crystal	case	theory	remark	areal density of Pb(film)–Ti(electrode) contacts [per nm²]	minimum d(Pb–Ti) across the interface (film Pb, electrode Ti) [angstrom]	average Pb(film)–Ti(electrode) contact distance [angstrom]
a shorted capacitor of tetragonal (P4mm) PbTiO3 (001) between TiN(001) electrodes	17 cation planes thick, ending in PbO, rock-salt TiN strained to fit the film, abrupt single-domain model, at the interface that the polarization points toward	r2SCAN+rVV10	not checked against measurements; the electrode is strained by up to 8.1%	6.6	2.96	2.96